Computed values

Compound  Space group  System  Theory  Remark  Result
CuO  P42/m  -  r²SCAN  -  magnetic moment per atom 0.0 Bohr magnetons per atom
FeCuSi$_{2}$N$_{4}$  Pc  -  r2SCAN+rVV10  -  ΔE$_{f}$ -0.7 eV/atom
B$_{2}$O$_{2}$S  P$\bar{1}$  -  r2SCAN+rVV10  -  magnetic moment per atom 0.0 Bohr magnetons per atom
Y2MnFeO6  P21/c  -  r²SCAN  -  stabilization energy of the best altermagnetic state over the best non-altermagnetic state -6.6 meV per magnetic atom
copper mercury oxide (CuHgO$_{2}$)  C2/m  start: HSE06  DFT (HSE06)  -  bandgap of the HSE06 calculation used as input to G0W0 2.50 eV
copper magnesium nickel oxide (CuMgNi$_{2}$O$_{4}$)  I4/mcm  -  r2SCAN+U  -  volume per atom 9 Å3/atom
magnesium scandium nitride (Mg$_{3}$ScN$_{3}$)  P2/m  -  r²SCAN  -  magnetic moment per atom 0.0 Bohr magnetons per atom
bismuth nickel oxide (Bi$_{2}$NiO$_{5}$)  Cc  -  r2SCAN+U+rVV10  -  volume per atom 14 Å3/atom
FeOsO4  P2/c  -  r²SCAN  -  magnetic moment per atom 0.0 Bohr magnetons per atom
Be$_{4}$P$_{2}$S  P4$_{2}$/nmc  -  r2SCAN+rVV10  -  elastic shear modulus 76 GPa; Young modulus 181 GPa
ScSb3S6  Pmn21  -  r2SCAN+rVV10  -  ρ 4.29 g/cm3; energy relative to competing phases 46 meV per atom; energy of cohesion 3.85 eV/atom
tin fluoride (SnF$_{4}$)  I4/mmm  -  r²SCAN  -  K$_{0}$ 54 GPa
Zr5P10O28F14  C2/m  (20-1) surface  r2SCAN+rVV10  perhaps lowered by a distortion  specific surface energy 0.1 J/m²
ScTaO3S  P21/c  -  r2SCAN+rVV10  -  ρ 7.02 g/cm3; energy relative to competing phases 28 meV per atom; energy of cohesion 7.04 eV/atom
P2S7  P-1  -  diffusion Monte Carlo on cohesion (with LDA's fixed nodes)  -  atomisation energy per atom calculated with diffusion QMC 3.09 eV/atom
intermetallic HfV$_{2}$Co  Cm  -  r²SCAN  -  magnetic moment per atom 0.0 Bohr magnetons per atom